Calculated properties

Q: What does rev-vdW-DF2 give for outward migration of phosphorus at the Si-terminated (112) face of tetragonal MoSi2 (1.2 P atoms/nm², from its most stable site 2.15 to 4.3 Å deep to that up to 2.15 Å deep) (remark: not checked against measurements; metastable, as a structure with a displaced host atom lies over 1 eV lower; the saddle leads to a state with a displaced host atom; not the effective barrier, as the route passes a lower minimum that would trap the atom)?
A: The transition-state energy relative to the initial state, excluding zero-point energy is 0.09 eV.